DFT results

a-GeSe, reaction Ge-Se + CH3OH → Ge-OCH3 + H-Se of one molecule with one Ge-Se bond, at one 2.41 Å bond picked for a low transition state and for a low product, with the attacked Ge bonded to 1 Se and 3 Ge, and the leaving Se to 2 Ge at an angle of 113° to the bond, before the molecule comes
functional: r2SCAN+rVV10
remark: a learned potential made the glass
partial charge of the attacked germanium from Bader analysis: 0.29 e
net Bader charge on the departing Se: -0.61 e